HSE06 run on 4H-SiC, S(C)–O(i) pair, 4H polytype, charge +1, spin 1/2, on the quasi-cubic site of C, about C1 symmetry, nucleus: Si with 4 C at 1.81 to 1.89 Å, 1.81 Å from the atom with the most spin (remark: this charge is never the stable one; the isotropic part lacks core polarization) finished: principal ²⁹Si hyperfine value (smallest in size) = 27.9 MHz, principal ²⁹Si hyperfine value (middle in size) = 30.4 MHz, principal ²⁹Si hyperfine value (largest in size) = 32.4 MHz